DFT results

crystal & symmetry & system & theory & remark & result \\
\hline
TiNbMoAl & P4mm & (110) surface, 4.6 Å film & HSE06 hybrid DFT & - & calculated band gap 0.00 eV \\
Zr3IrGa5 & P31m, #157 & V_Zr (q = 0) defect, 27-atom simulation cell & r2SCAN meta-GGA & - & mean outward shift of the defect site's first shell of neighbours -0.034 Å; largest shift of a host atom 0.126 Å \\
RuPN & Pmn21, #31 & - & PBEsol+DMFT & - & largest lasting moment of a d shell in the paramagnet 0.000 μB; largest instantaneous moment of a d shell 1.431 μB \\
Sr3Au2Pb4 & C2/m, #12 & - & MACE-MPA-0 (machine-learned potential) & - & volume 31.3 Å³ per atom \\
CuAuO2 & P63/mmc, #194 & (10-10) surface plane, film thickness 10.3 Å & r2SCAN meta-GGA & - & magnetic moment 0.02 μB per atom \\
Y8As4PSe3 & R-3m & neutral As interstitial, 32-atom cell & optPBE-vdW & - & density of states within about 0.4 eV of the Fermi level 0.279 states/eV per atom \\
PbZnTe2 & P3m1 & sheet, 1 layer & DFT-LDA & - & hole mass (harmonic mean over directions) 1.015 m_e \\
MnB & Cmcm, #63 & (100) surface plane, film thickness 4.4 Å & r2SCAN meta-GGA & - & magnetic moment 1.43 μB per atom \\
MnS & Cmc21, #36 & Sb_S defect, sublattice concentration 1/16 & GGA-PBEsol & - & lattice constant a 3.804 Å; lattice constant b 6.359 Å; lattice constant c 6.158 Å; mean distance from the doped site to its 4 nearest neighbours 2.694 Å; change in volume per atom -3.562 % \\
KCuTe & P63/mmc, #194 & He_i (q = 0) defect, 24-atom simulation cell & HSE06 hybrid DFT & - & calculated widest gap near the Fermi level 1.720 eV; calculated gap between filled and empty levels 1.720 eV \\
La2Pd4Sb3As & P-4m2, #115 & V_Pd (q = 0) defect (site 2 of 3), 30-atom host supercell, chemical potentials taken from the elemental phases & MACE-MPA-0 (machine-learned potential) & - & formation energy 1.13 eV \\
Mg2La3Au3Sn & Amm2, #38 & Zn_Mg defect, sublattice concentration 1/8 & BEEF-vdW & - & density of states within about 0.4 eV of the Fermi level 0.676 states/eV per atom \\
Mn2Fe3Pd3Ni2 & P4mm & Pt substituting for Ni (next to 4 Fe, 4 Mn and 4 Ni), 12.5% Pt & r2SCAN meta-GGA & not the ground state & density of states within about 0.4 eV of the Fermi level 0.610 states/eV per atom; spin polarisation near the Fermi level -57.29 %; net spin moment of the cell 77.84 μB; largest spin moment on one atom 3.979 μB \\
LaRh2P2 & P3221 & neutral La-on-Rh antisite (site 2 of 2), 30-atom cell & r2SCAN meta-GGA & - & density of states within about 0.4 eV of the Fermi level 0.491 states/eV per atom \\
Sc2RhGa3 & P63/mmc, #194 & (10-10) surface plane, film thickness 9.1 Å & GGA-PBEsol & - & density of states within about 0.2 eV of the Fermi level 0.576 states/eV per atom \\
MoNiSi & Pnma, #62 & (100) surface plane, film thickness 8.9 Å & PET-OMAD-S (machine-learned potential) & - & surface energy 3.27 J/m² \\